Computed values

single ruthenium adatom at the Si-substituted A step (square microfacet) of Ru(0001), Si in every third edge site / GGA-PBEsol (remark: functionals disagree on its spin; the added element's arrangement is assumed) / closest Ru contact distance at the base of the step 2.45 Å / Bader charge at the foot of the step -0.03 e / magnitude of the Hirshfeld spin moment at the step's foot 0.00 μB